F-43m BN(110) on monolayer ZrS2 by r2SCAN+rVV10 (remark: an idealized interface; this method failed its lab check) -> inverse interface capacitance with relaxed ions 9.8 m²/F, added equivalent oxide thickness with relaxed ions 3.4 Å
film of Ir₂P (100) (Fm3̄m) on TbN (100) (Fm3̄m) by r2SCAN+rVV10 with HSE06 band edges (remark: this method failed a lab check: a barrier's change between two metals on one substrate; 4f levels left out) -> electron barrier 0.02 eV, hole barrier 0.71 eV
Si (110) with a V₃Rh overlayer by DFT-r2SCAN -> interface energy 0.34 J/m²
interface between a-DyGaO₃ and GaN by dielectric-dependent PBE0 (remark: a learned potential made the glass; 4f levels left out) -> theoretical insulator gap 5.321 eV
Cmcm ZrSi2(010) on I-43d Bi4Si3O12(100) by r2SCAN+rVV10 -> shortest distance across 2.01 Å, interface dipole -0.44 eV
PrOBr (001) (P4/nmm) with a Nb (110) (Im3̄m) overlayer by r2SCAN+rVV10 -> shortest distance across 2.70 Å, interface dipole 1.00 eV
Al₀.₇₅Ga₀.₂₅As₀.₁₈₇₅Sb₀.₈₁₂₅/InP grown on InP(001) by HSE06 with spin–orbit coupling -> electron barrier from the first layer into the second -0.640 eV, hole barrier from the first layer into the second 0.841 eV, theoretical first layer's gap 1.184 eV, theoretical second layer's gap 1.384 eV
AlGaN₂ (0001) with an YRh₂ overlayer by r2SCAN with HSE06 band edges (remark: this method failed its lab check) -> electron barrier 1.73 eV, hole barrier 2.45 eV